First-principles data

DFT-PBEsol gives YSn4Te2 in P-3m1 an average volume per atom of 35 Å3/atom.
r2SCAN+rVV10 predicts that Pd7PtIn2Al2 in Pm has a modulus of rigidity of 46 GPa and a Young's modulus (Y) of 128 GPa.
r2SCAN+rVV10 predicts that In2WO4 in C2 has a theoretical energy band gap of 2.4 eV.
DFT-HSE06 gives Mg5InAl9Te20 in P1 a theoretical Eg (direct) of 2.36 eV and a theoretical band gap including spin-orbit coupling of 2.10 eV.
r2SCAN+U predicts that Ba2YFeO5 in P2_1/c has an average volume per atom of 17 Å3/atom.
DFT-r2SCAN gives B9C2N9 in Pm an enthalpy of formation of -1.2 eV/atom.
DFT-r2SCAN gives LaCeN2 in R-3m a calculated density of 7.35 g cm⁻³, a ΔE vs. competing phases of -4 meV/atom, a cohesive energy (E_coh) of 5.99 eV/atom and an electronic density of states at the Fermi level N(EF) of 0.57 per eV per atom.
RPBE predicts that the (0001) surface of In3Te2 in R-3m has an E_ads of COOH (RPBE) of 0.48 eV.
DFT-r2SCAN predicts that Ta4V3WSi16 in P222 has an enthalpy of formation of -0.4 eV/atom.
r2SCAN+U+rVV10 predicts that Al4Cr5Se12 in P2/m has an average volume per atom of 22 Å3/atom.
a fit to the RPA's screening (on r2SCAN's bands) gives Sr3MgCdAs2Se2 in P2/m a range-separation parameter μ of 1.19 Å⁻¹.
DFT-HSE06 gives NaGeNbO5 in P2_1/c a theoretical energy band gap of 4.9 eV.